Task: estimate the SCAN+rVV10 result for Mg4TeS3 (Cm, No. 8).
Answer: ΔH_mix relative to MgTe (P63mc) and MgS (P63mc) 50.97 meV per atom